Calculated properties

Li₂ZnNb₄O₁₂ (P1) / r2SCAN (remark: without LO-TO splitting) / highest Γ-point phonon frequency 906 1/cm
Ti₃MoAl₂ (P3̄m1) / r2SCAN / ratio of the second-largest to the largest principal plasma energy 1 / planar-surface αs 43 % / visible light transmission (VLT) at 200 nm film thickness 0.00 % / Q_LSP (−ε′/ε″) at 555 nm 0.00 / reflectance (555 nm) 58 % / difference in reflectivity between polarization directions at a wavelength of 555 nm 0 points
Ni₃GeS (Pnma), wavelength: 633, thickness: 10 / r²SCAN+rVV10 / lowest plasma energy ħω_p over all polarisations 2.20 eV / ratio of the second-largest to the largest principal plasma energy 0.94 / reflectance (633 nm) 52 % / Q_LSP (−ε′/ε″) at 633 nm 0.00 / CIELAB lightness 77 / a* value -2
Cd4Se3S (Pmm2) / r2SCAN / electronic dielectric permittivity εel (r2SCAN meta-GGA) 6.26
delafossite-type NdCuO₂(011̄2) slab / r2SCAN / surface energy σ 0.70 J/m²
AgCu₂PS₄ (I4̄) / r2SCAN / shear modulus μ 25 GPa / Young modulus 69 GPa
Y₈P₄S₃ (C2/m) / r²SCAN with the coupling to phonons / r2SCAN electronic specific heat coefficient γ, including any spin-orbit correction 23.05 mJ/(mol K²)
Bi2Si3O9 (P63/m) / r2SCAN / shear modulus μ 46 GPa / Young modulus 109 GPa
Ti₃CBi (Pm3̄m) / r²SCAN+rVV10 / density ρ 7.71 g/cm³ / formation energy with respect to competing phases 149 meV/atom / atomization energy per atom 5.47 eV atom⁻¹ / electronic density of states at the Fermi level N(EF) 0.92 per eV per atom
Mg3TeO6 (R-3) / AMSET (on r²SCAN's bands) / electron mobility (μe) in the PD 110.9 cm2/V·s / μp in the photodiode 3.8 cm2/V·s
Ti₂Nb₃Mo₄ (P3̄m1) / r2SCAN / ratio of the second-largest to the largest principal plasma energy 1 / planar-surface αs 32 % / Q_LSP (−ε′/ε″) at 1550 nm 1.18 / reflectance (1550 nm) 88 % / difference in reflectivity between polarization directions at a wavelength of 1550 nm 2 points
thortveitite-type Sc₂Ge₂O₇ / r2SCAN / net spin moment 0.00 μB per atom